Computed values

compound & case & method & remark & bond distance R(O–Zr) [Å] & d(O–Ta_ads) [Å] & hydrogen-bond distance to the H of the donor O–H group [Å] \\
\hline
hydroxylated (-111) surface of monoclinic ZrO$_{2}$ with 4.5 bridging OH groups per nm² & surface O atom (bonded to Zr, and to Ta of the adsorbate; accepting an H bond from O; 0.3 Å above the adsorbate-free surface's top heavy atom) beside the adsorbed product of the step O-H* + Ta(NtBu)(NEt2)3 → O-Ta(NtBu)(NEt2)2* + HNEt2, surface concentration Γ = 0.75 nm⁻² & r²SCAN+rVV10 & the product may have lower forms & 2.05 & 1.88 & 2.11 \\